{"compound": "monoclinic Cu2HgSnSTe3", "space_group": "Cm", "method": "PBEsol", "bulk modulus [GPa]": 56}
{"compound": "trigonal AlBNP", "space_group": "P3m1", "system": "-3% uniaxial strain along [1-100]", "method": "PBEsol", "remark": "without LO-TO splitting", "highest zone-center phonon [cm⁻¹]": 864}
{"compound": "brownmillerite Sr2In2O5", "system": "+0.8% uniaxial strain along [100]", "method": "SG4", "calculated smallest direct gap [eV]": 0.972}
{"compound": "FrLuO2", "space_group": "P63/mmc", "method": "HSE06", "calculated band gap [eV]": 3.82}
{"compound": "hexagonal MgNb2B6", "space_group": "P6/mmm", "method": "r2SCAN", "density of states within about 0.2 eV of the Fermi level [states/eV per atom]": 0.152, "shear modulus (Hill average) [GPa]": 237.2, "Young's modulus (Hill average) [GPa]": 541.5, "elastic constant C11 [GPa]": 616.2, "elastic constant C12 [GPa]": 76.50, "elastic constant C13 [GPa]": 108.8}
{"compound": "orthorhombic CaCdCu4O6", "space_group": "Pmm2", "system": "-1.5% biaxial strain in the (100) plane", "method": "HSE12s", "calculated band gap [eV]": 0.00}
{"compound": "ZrWSi", "space_group": "Ima2", "method": "HSE03+SOC", "calculated band gap [eV]": 0.00}
{"compound": "SrS4", "space_group": "C2/c", "method": "LDA", "density of states within about 0.2 eV of the Fermi level [states/eV per atom]": 0.495}
{"compound": "orthorhombic Ga3BP3Sb", "space_group": "Amm2", "system": "on the lattice of Al3BP3Sb", "method": "PET-OMat-S (machine-learned potential)", "lowest optical phonon at the zone centre (negative if imaginary) [cm⁻¹]": 67.88}
{"compound": "tetragonal Ru2Co3Ag", "space_group": "P4/mmm", "method": "PBEsol", "remark": "doubtful", "density of states within about 0.2 eV of the Fermi level [states/eV per atom]": 1.246, "spin polarisation near the Fermi level [%]": -9.27, "shear modulus (Hill average) [GPa]": 122.7, "Young's modulus (Hill average) [GPa]": 309.2, "elastic constant C11 [GPa]": 427.4, "elastic constant C12 [GPa]": 59.24}
{"compound": "Hf2SSe2Te", "space_group": "P3m1", "method": "vdW-DF-cx", "density of states within about 0.2 eV of the Fermi level [states/eV per atom]": 0.205}
{"compound": "monoclinic Ag3CuIn2", "space_group": "Pm", "system": "+0.75% shear strain between [001] and [010]", "method": "LDA", "density of states within about 0.2 eV of the Fermi level [states/eV per atom]": 0.257, "energy relative to the unstrained cell [meV/atom]": 0.151, "shear stress [GPa]": 0.306}
{"compound": "ThNI", "space_group": "P4/nmm", "method": "r²SCAN+rVV10", "formation energy [eV per atom]": -2.20}
{"compound": "triclinic Mg6SO3Se2", "space_group": "P1", "system": "at 6 GPa", "method": "HSE06", "calculated smallest direct gap [eV]": 4.081}
{"compound": "Mg4STe3", "space_group": "R3m", "method": "DD-r²SCANH+SOC", "calculated smallest direct gap [eV]": 3.175}
{"compound": "monoclinic Ti2Nb2VFe", "space_group": "C2/m", "method": "r2SCAN", "mean distance from V to its 12 nearest neighbours [Å]": 2.797, "mean distance from Nb to its 12 nearest neighbours [Å]": 2.799}